First-principles data

Task: estimate the DFT-PBEsol result for orthorhombic Pb3F5I in No. 36 (1.5 GPa).
Answer: maximum first-shell bond length around lead 2.976 angstrom and relative volume change -3.887 %